Computed values

As on N's site next to Mn on Ga's site in wurtzite GaN [P63mc] (charge 0, spin 2, about C3v symmetry, nucleus: N with 3 Ga at 1.92 to 1.93 Å and 1 Mn at 1.99 Å, 1.99 Å from the atom with the most spin, mean of 3 alike) was studied in r²SCAN on HSE06 geometries, where its quadrupolar coupling constant CQ for nitrogen-14 equals -1.15 MHz and its spin density integrated over the atom's Voronoi cell equals 0.064 electrons.

Within r²SCAN on HSE06 geometries, a substitutional nickel impurity at the aluminum site in wurtzite AlN (charge +1, spin 1, about C3v symmetry, nucleus: N with 4 Al at 1.89 to 1.90 Å, 4.76 Å from the atom with the most spin, mean of 3 alike) (remark: may be spin-contaminated) is found to have a quadrupolar coupling constant CQ for nitrogen-14 of 0.40 MHz and a spin density integrated over the atom's Voronoi cell of -0.015 electrons.